First-principles data

| formula | space group | system | method | ionization energy [eV] | experimental value |
|---|---|---|---|---|---|
| (11-20)-oriented trigonal KCaBe2(BO3)2F surface | P-31c, no. 163 | outermost layer O, subsurface O and O, from the bulk band edges | DFT (r2SCAN) | 7.78 | - |
| (100)-oriented orthorhombic La2Al4O9 surface | Pbam, no. 55 | outermost layer La (out of LaAlO2), subsurface AlO2 (out of LaAlO2) and 2 O, from the bulk band edges | hybrid DFT (HSE06) | 3.68 | - |
| (110)-oriented pyrochlore Y2Ru2O7 surface | - | outermost layer a half-occupied layer of YRu, subsurface 2 O, from the bulk band edges | DFT (r2SCAN) | 4.34 | - |
| (100)-oriented cubic K2PbNi(NO2)6 surface | Fm-3, no. 202 | outermost layer 2 O, subsurface a half-occupied layer of K and N, from the bulk band edges | hybrid DFT (HSE06) | 6.47 | - |
| (131)-oriented orthorhombic CaPdPt2O6 surface | Cmmm, no. 65 | outermost layer O, subsurface CaPtO2, from the bulk band edges | DFT (r2SCAN) | 5.36 | - |
| (001)-oriented monoclinic Ag2Al2Te3Se surface | C2, no. 5 | outermost layer Te, subsurface Al, from the bulk band edges | r2SCAN+rVV10 | 5.56 | - |
| Ba2Gd(BO3)2Cl | P21/m | (001) surface, ending in Ba over Cl, from the bulk band edges | DFT (r2SCAN) | 4.79 | - |
| (10-1)-oriented monoclinic CaCo3(P2O7)2 surface | P21/c, no. 14 | outermost layer a half-occupied layer of O, subsurface Co, O (out of PO), O, P (out of PO), a half-occupied layer of O and O, from the bulk band edges | r2SCAN+U | 7.13 | - |
| MoSeS | P-6m2 | (0001) surface, ending in S over Mo, from the bulk band edges | hybrid DFT (HSE06) | 5.58 | - |
| La3AgSnS7 | P63 | (11-20) surface, ending in half a plane of Ag2Sn2S2 over 2 S, from the bulk band edges | DFT (r2SCAN) | 5.75 | - |
| (130)-oriented orthorhombic BaCuScTe3 surface | Cmcm, no. 63 | outermost layer Cu, subsurface Ba, from the bulk band edges | r2SCAN+rVV10 | 3.87 | - |
| LiSr3SbO6 | R-3c | (11-20) surface, ending in 2 Sr over 2 O, from the bulk band edges | DFT (r2SCAN) | 3.90 | - |
| (11-20)-oriented trigonal NiInGaF6 surface | P312, no. 149 | outermost layer F, subsurface F, from the bulk band edges | hybrid DFT (HSE06) | 6.77 | - |
| (011)-oriented orthorhombic Y3SbO7 surface | Cmcm, no. 63 | outermost layer O, subsurface 2 O, from the bulk band edges | DFT (r2SCAN) | 6.42 | - |
| (110)-oriented orthorhombic HfSe3 surface | Cmcm, no. 63 | outermost layer Se, subsurface Se and Hf, from the bulk band edges | r2SCAN+rVV10 | 5.13 | - |
| CuIn5S8 | F-43m | (110) surface, ending in half a plane of In2S4 over CuIn3S4, from the bulk band edges | hybrid DFT (HSE06) | 6.37 | - |
| (01-1)-oriented triclinic RbNbO3 surface | - | outermost layer a half-occupied layer of Rb, subsurface O, from the bulk band edges | hybrid DFT (HSE06) | 5.56 | - |
| (10-2)-oriented triclinic ordered Hf0.75Ti0.25O2 surface | P-1, no. 2 | outermost layer 5 O, subsurface Hf2O, from the bulk band edges | DFT (r2SCAN) | 6.48 | - |
| (100)-oriented cubic FeSi64 surface | P-43m, no. 215 | outermost layer 8 Si, subsurface 8 Si, 8 Si, 8 Si, 8 Si, 8 Si and FeSi8, from the bulk band edges | hybrid DFT (HSE06) | 5.13 | - |
| corundum-type In2O3 | R-3c | (01-12) surface, ending in O over In, from the bulk band edges | hybrid DFT (HSE06) | 7.18 | In2O3 (Ia-3): ionisation energy = 8.15 eV |
| (10-11)-oriented rhombohedral Sr14Al8Ge3 surface | R-3, no. 148 | outermost layer a half-occupied layer of Sr, subsurface Al, from the bulk band edges | DFT (r2SCAN) | 2.97 | - |
| (001)-oriented monoclinic C8H12Cu2O8P2 surface | P21/c, no. 14 | outermost layer H (out of H2P), subsurface H (out of HO), HO, a half-occupied layer of C, O (out of HO), HP (out of H2P) and CH, from the bulk band edges | r2SCAN+rVV10 | 6.70 | - |
| (110)-oriented tetragonal ZnTiN2 surface | I-42d, no. 122 | outermost layer ZnTiN2, subsurface ZnTiN2, from the bulk band edges | DFT (r2SCAN) | 4.72 | - |
| Li3TaO4 | P2/c | (11-1) surface, ending in Li2O over LiO, 2 O, LiTa, 2 O, Ta and LiO, from the bulk band edges | DFT (r2SCAN) | 6.55 | - |